Computed values

Calculations on a two-dimensional crystal of rhodium dioxide (RhO2) (biaxial in-plane strain ε = -1%) with GGA-PBEsol yield a lowest optical-branch frequency at the BZ center (negative for an imaginary mode) of 469.7 cm⁻¹.
Calculations on Y3Sc4AlN8 in Pmmm with r²SCAN+D3(BJ) yield a lowest optical-branch frequency at the BZ center (negative for an imaginary mode) of 64.08 cm⁻¹.
With PET-OMat-S (machine-learned potential), we obtain for PtPd2GaAl2 in Cmmm a lowest optical-branch frequency at the BZ center (negative for an imaginary mode) of 40.69 cm⁻¹.
Calculations on Ru3O8 in Cmmm with MACE-MPA-0 (machine-learned potential) yield a lowest optical-branch frequency at the BZ center (negative for an imaginary mode) of 77.29 cm⁻¹.
With PBEsol+D4, we obtain for trigonal Te in P3121 (-3% uniaxial strain along [1-100]) a lowest optical-branch frequency at the BZ center (negative for an imaginary mode) of 76.35 cm⁻¹.
Calculations on Na3LiI4 in R-3m with PET-MAD-S 1.6 (machine-learned potential) yield a lowest optical-branch frequency at the BZ center (negative for an imaginary mode) of 36.04 cm⁻¹.
With GGA-PBE, we obtain for Mg2ZnS3 in P-3m1 a lowest optical-branch frequency at the BZ center (negative for an imaginary mode) of 79.30 cm⁻¹, an average high-frequency dielectric constant of 6.467, a directionally averaged long-wavelength refractive index of 2.543 and a birefringence n∥ − n⊥ relative to the optic axis of -0.041.
With GGA-PBE, we obtain for sodium aluminum molybdate (NaAlMo2O8) in P2 a lowest optical-branch frequency at the BZ center (negative for an imaginary mode) of 45.39 cm⁻¹ and an average high-frequency dielectric constant of 5.050.
With PET-OMAD-S (machine-learned potential), we obtain for Cs2CuAlCl6 in P-3m1 a lowest optical-branch frequency at the BZ center (negative for an imaginary mode) of 18.70 cm⁻¹.
Calculations on zinc(II) oxide (ZnO) with PBE+D3(BJ) yield a lowest optical-branch frequency at the BZ center (negative for an imaginary mode) of 92.14 cm⁻¹.
With GGA-PBE, we obtain for MgZnO2 in P3m1 (under biaxial strain of +1% in the (0001) plane) a lowest optical-branch frequency at the BZ center (negative for an imaginary mode) of 131.7 cm⁻¹ and an average high-frequency dielectric constant of 3.792.
Calculations on K3BrI2 in P4/mmm with GGA-PBEsol yield a lowest optical-branch frequency at the BZ center (negative for an imaginary mode) of 26.16 cm⁻¹ and an average high-frequency dielectric constant of 3.274.
Calculations on t-zirconium oxide (under biaxial strain of -1.2% in the (001) plane) with rigid-ion Morse (force field) (remark: doubtful) yield a lowest optical-branch frequency at the BZ center (negative for an imaginary mode) of 460.6 cm⁻¹.
Calculations on graphite (carbon) in P6_3/mmc (under biaxial strain of +0.5% in the (0001) plane) with rev-vdW-DF2 yield a lowest optical-branch frequency at the BZ center (negative for an imaginary mode) of 45.82 cm⁻¹.
With SevenNet-0 (machine-learned potential), we obtain for Cu2NiSn in Amm2 a lowest optical-branch frequency at the BZ center (negative for an imaginary mode) of 64.81 cm⁻¹.
With GGA-PBEsol, we obtain for SrCdAsCl in Pmm2 a lowest optical-branch frequency at the BZ center (negative for an imaginary mode) of 16.01 cm⁻¹.